Q: What does DFT (r2SCAN) give for strontium aluminate (space group P21/c)?
A: The ε_inf is 2.77, the min. optical phonon freq. (Γ point) is 59 cm⁻¹ and the frequency of the highest optical mode at the Γ point (LO–TO splitting included) is 928 cm⁻¹.

Task: estimate the DFT (r2SCAN) result for ZrSnO4 (space group Cmmm).
Answer: ε_inf 4.32, min. optical phonon freq. (Γ point) 124 cm⁻¹ and frequency of the highest optical mode at the Γ point (LO–TO splitting included) 765 cm⁻¹

Task: estimate the DFT (r2SCAN) result for GaSiO3 (space group P-31m).
Answer: ε_inf 3.30, min. optical phonon freq. (Γ point) 190 cm⁻¹ and frequency of the highest optical mode at the Γ point (LO–TO splitting included) 942 cm⁻¹

Task: estimate the DFT (r2SCAN) result for SrZrTeO6 (space group P312).
Answer: ε_inf 3.41, min. optical phonon freq. (Γ point) 91 cm⁻¹ and frequency of the highest optical mode at the Γ point (LO–TO splitting included) 719 cm⁻¹

Q: What does hybrid DFT (HSE06) give for olivine-type CaYGaO4 (space group Pnma)?
A: The ε_inf is 3.25, the min. optical phonon freq. (Γ point) is 84 cm⁻¹ and the frequency of the highest optical mode at the Γ point (LO–TO splitting included) is 744 cm⁻¹.

Task: estimate the DFT (r2SCAN) result for scheelite-type hafnium germanate.
Answer: ε_inf 4.34, min. optical phonon freq. (Γ point) 144 cm⁻¹ and frequency of the highest optical mode at the Γ point (LO–TO splitting included) 830 cm⁻¹

Q: What does hybrid DFT (HSE06) give for weberite calcium pyroantimonate?
A: The ε_inf is 3.48, the min. optical phonon freq. (Γ point) is 77 cm⁻¹ and the frequency of the highest optical mode at the Γ point (LO–TO splitting included) is 857 cm⁻¹.

Q: What does hybrid DFT (HSE06) give for Al4GeO8 (space group C2/m)?
A: The ε_inf is 2.97, the min. optical phonon freq. (Γ point) is 174 cm⁻¹ and the frequency of the highest optical mode at the Γ point (LO–TO splitting included) is 952 cm⁻¹.

Q: What does DFT (r2SCAN) give for dolomite-type SrSn(BO3)2 (space group R-3)?
A: The ε_inf is 3.01, the min. optical phonon freq. (Γ point) is 120 cm⁻¹ and the frequency of the highest optical mode at the Γ point (LO–TO splitting included) is 1392 cm⁻¹.

Task: estimate the DFT (r2SCAN) result for LaYO2(O2) (space group Cm).
Answer: ε_inf 4.04, min. optical phonon freq. (Γ point) 118 cm⁻¹ and frequency of the highest optical mode at the Γ point (LO–TO splitting included) 856 cm⁻¹

Q: What does DFT (r2SCAN) give for Zn2HfO4 (space group C2/m)?
A: The ε_inf is 3.90, the min. optical phonon freq. (Γ point) is 84 cm⁻¹ and the frequency of the highest optical mode at the Γ point (LO–TO splitting included) is 737 cm⁻¹.

Q: What does hybrid DFT (HSE06) give for trirutile-type magnesium tantalate?
A: The ε_inf is 4.36, the min. optical phonon freq. (Γ point) is 28 cm⁻¹ and the frequency of the highest optical mode at the Γ point (LO–TO splitting included) is 903 cm⁻¹.